DFT results

Formula & Space group & Case & Theory & Remark & Result \\
\hline
monoclinic lithium indium pyrophosphate & No. 4 & (100) slab, outermost layer O, subsurface O & r²SCAN & - & E − E$_{VBM}$ of occupied surface states 0.45 eV; energy separation of unfilled surface states below the conduction-band bottom 0.65 eV; scalar surface stress ½ Tr f (positive if tensile) 0.1 N/m \\
tetragonal calcium pernitride & No. 139 & (101) slab, outermost layer a half-occupied layer of N, subsurface a half-occupied layer of N and Ca & r²SCAN & - & scalar surface stress ½ Tr f (positive if tensile) -0.1 N/m \\
diopside (calcium magnesium disilicate) & No. 15 & Al substitutional on Mg (AlMg) & HSE & - & (+/-) defect level above the top of the valence band 5.95 eV; (+/-) defect level below the bottom of the conduction band 1.06 eV \\
monoclinic Ca$_3$Au$_2$Ga$_4$ & No. 12 & (001) slab, outermost layer CaGa, subsurface Au & r²SCAN & - & WF 3.30 eV \\
orthorhombic CuGeO3 & Pmma & - & r²SCAN+rVV10 & - & total magnetic moment per atom 0.00 Bohr magnetons per atom \\
monoclinic zirconium(IV) oxide & No. 14 & complex formed by a Nb substitutional on Zr and a Sc substitutional on Zr (NbZr–ScZr) & r²SCAN & - & pairing energy for (Nb$_\text{Zr}$-Sc$_\text{Zr}$)$^{×}$ from Nb$_\text{Zr}^{•}$ + Sc$_\text{Zr}$′ (> 0 is attractive) 0.25 eV; pairing energy for (Nb$_\text{Zr}$-Sc$_\text{Zr}$)′ from Nb$_\text{Zr}^{×}$ + Sc$_\text{Zr}$′ (> 0 is attractive) 0.04 eV; pairing energy for (Nb$_\text{Zr}$-Sc$_\text{Zr}$)′′ from Nb$_\text{Zr}$′ + Sc$_\text{Zr}$′ (> 0 is attractive) -0.14 eV \\
orthorhombic strontium hafnium oxide & No. 62 & O-site vacancy (VO), site 4c at 0.48 0.25 0.57 & r²SCAN with HSE06 band edges & further charges may be stable & unpaired-electron count n$_{unp}$ at a net charge of +2 0.00; unpaired-electron count n$_{unp}$ at a net charge of +1 1; unpaired-electron count n$_{unp}$ at a net charge of 0 0.00 \\
orthorhombic lithium triniobate & No. 63 & Pm substitutional on Li (PmLi) & r²SCAN with HSE06 band edges & further charges may be stable & number of unpaired spins in the +2 charge state (4f electrons not counted) 0.00; number of unpaired spins in the +1 charge state (4f electrons not counted) 1 \\